DFT results

formula	symmetry	system	theory	remark	result	observed
MgBeSe2	Pna21, no. 33	-	r2SCAN	-	V/N 21 Å³/atom	-
Sn7VO16	R-3	-	r2SCANh	-	formation energy per atom -1.8 eV/atom	-
(310)-oriented B2 TiOs surface	Pm-3m, no. 221	-	r2SCAN	-	specific surface energy 3.5 J m-2	-
YAG (Y3Al5O12)	Ia-3d, no. 230	-	an estimate of Ce³⁺'s light (r2SCAN+U ΔSCF and a learned potential's force constants, scaled to measurement)	-	estimated Ce³⁺ 5d–4f photoluminescence (PL) energy 2.39 eV	-
MgGeTeO6	P312	-	HSE06	-	theoretical minimum vertical gap between the valence and conduction bands 4.99 eV; theoretical E_gap with SO coupling 4.86 eV; D_calc 5.47 g cm⁻³; decomposition energy ΔEd (compound minus competing phases) -9 meV atom⁻¹	-
Zn3TeS2	Imm2	-	HSE06	-	formation energy per atom -0.8 eV/atom	-
Ti3Pd	P4/mmm, no. 123	-	r2SCAN	-	formation energy per atom -0.3 eV/atom	-
MoCoP	Pnma, no. 62	-	r2SCAN	-	theoretical band-gap energy 0.0 eV	-
HfTa5C6	C2/m, no. 12	-	r2SCAN	-	formation energy per atom -0.8 eV/atom	-
cubic antiperovskite Ba3SbN	Pm-3m, no. 221	-	r2SCAN	-	V/N 33 Å³/atom	-
GeTe2	I-42d, no. 122	-	r2SCAN+rVV10	-	compression modulus 16 GPa	-
Dy2ScNbO7	Imma, no. 74	-	HSE06	without spin-orbit coupling	smallest HSE06 direct gap between the first and second conduction bands near the band edge (up to 5 eV) 0.10 eV	-
Ba2MgO3	C2/c, no. 15	-	r2SCAN	-	compression modulus 78 GPa	-
ZnAlSbTe	R3m, no. 160	-	r2SCAN+rVV10	-	formation energy per atom -0.4 eV/atom	-
Cu3InO6	R-3m, no. 166	-	r2SCAN	-	V/N 15 Å³/atom	-
BaPd2Zn2	I4/mmm	(110) surface	r2SCAN	-	specific surface energy 0.8 J m-2	-
Ho2C2Se	C2/c, no. 15	-	r2SCAN	-	compression modulus 89 GPa	-
Zn3BeSe4	P-43m, no. 215	-	LDA	-	donor level depth EC − ED (hydrogenic model) 21.5 meV; effective Bohr radius of a hydrogenic donor 35.1 angstrom; effective static dielectric constant seen by a point charge 9.5	-
thortveitite-type In2Si2O7	-	-	DD-RSH-CAM with spin-orbit coupling	-	theoretical band-gap energy 6.6 eV	-
MgZn2-type KAg2	-	-	r2SCAN	-	V/N 24 Å³/atom	-
orthorhombic YAlO3	-	-	r2SCAN0	-	theoretical band-gap energy 8.6 eV	-
Ag2In2SeS3	C2	neutral Ag vacancy	r2SCAN+rVV10	-	net moment change per monovacancy (ΔM_vac) 0.00 Bohr magnetons	-
Cu2InAlSe2S2	C2, no. 5	-	HSE06	-	theoretical minimum vertical gap between the valence and conduction bands 1.74 eV; theoretical E_gap with SO coupling 1.71 eV	-
ordered MgTe0.75Se0.25	P-4m2, no. 115	-	DD-r2SCANH with spin-orbit coupling	-	theoretical band-gap energy 3.6 eV	-
Pd2SnSb	P-6m2	-	r2SCAN+rVV10	-	total magnetic moment per atom 0.0 μB per atom	-
(110)-oriented Hf2AlSi surface	Amm2, no. 38	-	r2SCAN	-	specific surface energy 1.8 J m-2	-
ilmenite ZnSnO3	-	ion: H, by: interstitial, directions: 1	HSE06 (on a learned potential's structures, which DFT didn't relax again where its forces were small, with any size correction from that potential's own relaxations, and in HSE06's lattice)	-	HSE06-calculated migration energy Em of H_i along the easiest route 0.661 eV	-
Cd(SH)Br	Pmn21, no. 31	-	HSE06	-	theoretical band-gap energy 2.9 eV	-
cubic Hf3N4	-	-	r2SCANh	-	theoretical band-gap energy 2.0 eV	band gap 1.8 eV (cubic Th3P4 type, nearly direct; spectroscopy combined with theory, soft X-ray spectroscopy)
BiInO4	P2/c, no. 13	-	G₀W₀@r2SCAN (with r2SCAN's spin-orbit coupling added)	-	theoretical smallest direct gap from G0W0 with spin-orbit coupling 1.17 eV; theoretical energy of the minimum direct gap above Eg in G₀W₀ with SO coupling 0.02 eV	-
TiV2C2	Immm, no. 71	-	r2SCAN, quasi-harmonic to first order	-	average linear CTE at 300 K (r2SCAN) 4.9 ppm/K; mean linear CTE (300–1000 K, r2SCAN) 6.4 ppm/K; Grüneisen γ (300 K, r²SCAN) 1.12; r2SCAN thermal pressure coefficient at 300 K 2.98 MPa/K	-
Ca3CuAg	Pmc21	neutral Cu vacancy	r2SCAN+rVV10	-	net moment change per monovacancy (ΔM_vac) 0.00 Bohr magnetons	-